Computed values

formula	symmetry	functional	remark	maximum zone-center phonon frequency (no LO-TO splitting) [1/cm]
ZnCN2	R-3m, No. 166	PET-MAD-S 1.6+D3(BJ) (machine-learned potential)	without LO-TO splitting	2021
LaBrI2	P21/m, No. 11	PBEsol	without LO-TO splitting	138
CaGaI3	C2/m	PET-OMAD-S (machine-learned potential)	without LO-TO splitting	183
Sr2Cu2Zn	Immm, No. 71	PBEsol	without LO-TO splitting	220
Ca2SnTe3	P-3m1, No. 164	PET-OMat-S (machine-learned potential)	without LO-TO splitting	209
TiTa2NbC4	I-4m2, No. 119	PBEsol	without LO-TO splitting	666
Sc2PtSn	P21/m, No. 11	PBEsol	without LO-TO splitting	261
BaSrBiF2	I4mm	LDA	without LO-TO splitting	297
Sc4NbCo5	P4/mmm	PET-OMat-S (machine-learned potential)	without LO-TO splitting	299
BaSn2Te3	P-3m1, No. 164	PET-OMat-S (machine-learned potential)	without LO-TO splitting	123
ZrTaW2C4	P21/m	PET-OMAD-S (machine-learned potential)	without LO-TO splitting	725
SrPdP	P213	PET-OMat-S (machine-learned potential)	without LO-TO splitting	313
Au2Zn2Al	Cmc21, No. 36	PET-OMat-S (machine-learned potential)	without LO-TO splitting	276
La5P4Sb	C2/m	PET-OMAD-S (machine-learned potential)	without LO-TO splitting	231
MgSc3Zn	Cmcm, No. 63	PET-OMat-S (machine-learned potential)	without LO-TO splitting	269
Ba3Sr3Mg2	Immm, No. 71	PBEsol	without LO-TO splitting	162
Sc2In3N5	R3m, No. 160	PBEsol	without LO-TO splitting	657
Ni8P	I4/mmm, No. 139	PET-OMat-S (machine-learned potential)	without LO-TO splitting	290
ScGaO3	C2/c, No. 15	PBEsol	without LO-TO splitting	727
Pb2CdSeTe2	P3m1, No. 156	PBEsol	without LO-TO splitting	132
MgIrP	Pnma, No. 62	PET-OMat-S (machine-learned potential)	without LO-TO splitting	424
Fe3CoPt4	P4/mmm, No. 123	EAM (force field)	without LO-TO splitting	239
MoMnFeAl	F-43m, No. 216	r2SCAN	without LO-TO splitting	364
Ca4Ga2N	I41/amd, No. 141	PET-OMAD-S (machine-learned potential)	without LO-TO splitting	423